r2SCAN gives an H atom (neighbours Zn at 1.61 Å (which has 3 O), In at 2.06 Å (4 O); nearest O at 2.35 and 2.45 Å) at interstitial H (charge -1; as H on metal; nearest metals Zn at 1.6 Å, In at 2.1 Å, Ga at 2.4 Å, Ga at 3.1 Å and Ga at 3.2 Å) in In-Ga-Zn oxide (amorphous, 1:3:2 metal atomic ratio) (remark: such values missed their lab check, which had only other elements; a learned potential made the glass; usually not the lowest form at this charge; includes a lasting rearrangement of the glass) a ²H C_Q of 0.058 MHz and an electric-field-gradient (EFG) asymmetry η of 0.52.
r2SCAN+rVV10//rev-vdW-DF2 gives CH2C adsorbed on Ru(0001) (remark: the same calculation in rev-vdW-DF2 missed its lab check) a formation energy referenced to gas-phase CH4 and H2 of 1.44 eV.
rev-vdW-DF2 gives the reaction SiH3OCH(CH3)2* → CH3CH(CH3)O* + SiH3* on Si-terminated C49-TiSi2(021) (axes a < c < b) (remark: this method missed its lab check; DFT didn't follow the whole path) a forward barrier Ea,fwd, referenced to the adsorbed reactant of 0.76 eV and a transition-state energy relative to the gas-phase reactant of 0.16 eV.
r2SCAN + T-matrix and Boltzmann transport gives fluorine in an interstitial position in ZnO (q = -1, defect density 1×10²⁰ cm⁻³, without phonon-carrier scattering) (remark: this method missed its lab check on dopants that give free carriers; the defect's scattering is probably a little low) a mean phonon-defect scattering rate τ⁻¹ at a frequency of 1.5 THz of 2.4 ns⁻¹, a mean phonon-defect scattering rate τ⁻¹ at a frequency of 2 THz of 7.1 ns⁻¹, a mean phonon-defect scattering rate τ⁻¹ at a frequency of 3 THz of 43 ns⁻¹ and a mean phonon-defect scattering rate τ⁻¹ at a frequency of 4 THz of 58 ns⁻¹.
ωB97X-D3(BJ) gives the transition state of the gas-phase oxidative addition Ru(cymene) + H2O → RuH(cymene)(OH) (singlet path; cymene: p-cymene) a length of the breaking O–H bond of 1.24 Å, a Mayer bond order for the O-H bond being cleaved of 0.45, an incipient Ru–O bond distance of 2.10 Å, a Mayer bond order of the forming Ru-O bond of 0.43, an incipient Ru–H bond distance of 1.67 Å and a Mayer bond order of the forming Ru-H bond of 0.57.
LAK with a full core hole on r2SCAN geometries gives an O atom (neighbours Ga at 1.78 Å (which has 4 O), Ga at 1.85 Å (4 O), In at 2.16 Å (6 O); 2.92 Å from the defect) at an O vacancy (charge +2; the missing O was bonded to 1 In and 2 Ga; nearest metals Ga at 2.6 Å, In at 2.7 Å, Ga at 2.8 Å, Zn at 3.3 Å and Ga at 3.3 Å) in In-Ga-Zn oxide (amorphous, 2:1:2 metal atomic ratio) (broadened by 1 eV, energy scale aligned to the experimental peak of ZnO) (remark: such values missed their lab check; a learned potential made the glass) an O K-edge absorption onset at a cross section of 0.25 Mb of 532.24 eV, a centroid energy of the O K-edge absorption spectrum between 528 and 548 eV of 538.71 eV, an energy of the 1st of 2 peaks in the oxygen K-edge X-ray absorption spectrum of 534.9 eV and an absorption peak position E_peak at the O K edge (peak 2 of 2) of 537.8 eV.
PBEsol gives tetragonal Sc2Rh5GaB2 [P4/mbm] (r²SCAN geometry) a resistivity–mean free path product for transport along a, constant-λ approximation of 41.4 ×10⁻¹⁶ Ω m², a product of bulk resistivity and electron mean free path for current along c, with constant mean free path of 17.7 ×10⁻¹⁶ Ω m² and a ρ0λ from the directionally averaged conductivity in the constant-mean-free-path approximation of 28.7 ×10⁻¹⁶ Ω m².
r2SCAN gives a substitutional yttrium impurity at the lithium site in ferroelectric LiTaO3 a Bader charge on Y for defect charge state q = +2 of 2.23 e.
TASK gives interstitial H near the interface of amorphous Hf0.5Zr0.5O2 on amorphous SiO2 (4.5 Å into the amorphous Hf0.5Zr0.5O2 from interface 1, bonded to 1 O at charge +2, bonded to 1 Hf + 1 Zr at charge -2) (remark: one site in one model; one charge is only metastable; the glass itself may hold the carrier; the same calculation in HSE06 missed its lab check) a +2/+1 trap level above the valence band edge of amorphous Hf0.5Zr0.5O2 of -0.44 eV.
PBEsol + defect scattering theory predicts that carbon in an interstitial position in orthorhombic Ru2Si [Pnma] (remark: not checked against measurements) has a direction-averaged residual resistivity per atomic percent in the dilute limit of 22.0 μΩ cm per at.%.
r2SCAN+rVV10 on rev-vdW-DF2 geometries predicts that an ordered monolayer of the phosphonic acid C18H39O3P (R-PO(OH)2 → RPO3* + H2, R = octadecyl) on bare W(110) (4.04 molecules per nm², 2 per cell) (remark: this kind of calculation missed its lab check; such changes were mostly too negative) has a ΔΦ of -1.79 eV.
r2SCAN+rVV10 predicts that polar o-Hf0.5Zr0.5O2 with 6.25% of the cations replaced by Ce ((001) film, equibiaxial strain +1%, one SQS realization (Hf15Zr15Ce2O64), lowest unconstrained path found for polarization switching in 32 f.u.) has a volume per cation at the transition state of 34.80 Å³ and a theoretical Eg (at the transition state) of 2.21 eV.